First-principles data

Ta2SiC (P4/mmm); DFT-LDA (remark: doubtful: it includes the strain energy of another functional's geometry); mixing energy relative to TaC and TaSi in the Fm-3m structure 466.0 meV atom⁻¹